Simulation summary

Crystal & System & Functional & Remark & Result \\
\hline
gaseous Ta(NtBu)Br2 & name: dibromo(tert-butylimido)tantalum & ωB97M-V//ωB97X-D3(BJ) & not checked against measurements; a ground state's spin is unsure; spin-contaminated & adiabatic electron affinity (AEA) 1.56 eV; anion vertical electron detachment energy (VEDE) 1.62 eV \\
gaseous Al(EtCp)Me2 & name: (ethylcyclopentadienyl)dimethylaluminium & B2GP-PLYP-D3(BJ)//ωB97X-D3(BJ) & not checked against measurements; the ion is at best metastable & adiabatic electron affinity (anion optimises to a rearranged structure) 0.00 eV; vertical detachment energy of the rearranged negative ion 1.06 eV \\
gaseous Si(SiMe3)F3 & name: trifluoro(trimethylsilyl)silane & ωB97M-V//ωB97X-D3(BJ) & not checked against measurements; the ion is at best metastable; a dipole-bound anion wouldn't show in this basis & adiabatic electron affinity (AEA) -0.48 eV \\
gaseous Mo(tBu)Cl5 & name: (tert-butyl)pentachloromolybdenum & PBE0-D3(BJ)//ωB97X-D3(BJ) & not checked against measurements; lacks the spin-orbit correction; the neutral has a lower form & adiabatic electron affinity (anion optimises to a rearranged structure) 3.99 eV \\